First-principles data

Calculations on the (11-20) face of Rb2KAt3 (P-3m1, no. 164) (10.4 Å film) with HISS yield a calculated smallest direct gap of 3.971 eV. With DFT-PBEsol, we obtain for a neutral hydrogen interstitial (H_{i}) in Na2LiIrCl6 (R3, no. 146) (40-atom cell) a calculated widest gap near the Fermi level of 1.968 eV and a calculated gap between filled and empty levels of 0.188 eV. Calculations on the (1 0 0) face of MgPt2Al (I4/mmm, no. 139) (8.2 Å film) with HSE03+SOC (remark: doubtful: it includes the strain energy of another functional's geometry) yield a surface energy of 1.50 J/m2. With PET-OMat-S (machine-learned potential), we obtain for Zr3FeAl3Si2 (P-62m) an elastic constant C44 of 104.8 GPa, a Poisson's ratio (Hill average) of 0.253, a longitudinal speed of sound in a polycrystal of 6.648 km/s, a transverse speed of sound in a polycrystal of 3.825 km/s and an elastic Debye temperature of 496.2 K.